Calculated properties

Formula & Space group & Case & Functional & Remark & Result \\
\hline
(100) MoCo3 surface & Pmmn & film thickness 4.0 Å & r²SCAN & doubtful & work function φ 4.97 eV \\
(100) SrPt2CuGa surface & I-4m2 & film thickness 6.3 Å & PBEsol+SOC & - & work function φ 3.83 eV \\
Hf4C3N & P4/mmm & (110) surface, 6.9 Å film & GGA-PBEsol & - & surface energy per unit area 1.90 J/m^2 \\
Fe3C-type Pt3Si & - & - & r²SCAN & - & lattice parameter a 5.657 Å; lattice parameter b 7.569 Å; lattice parameter c 5.543 Å \\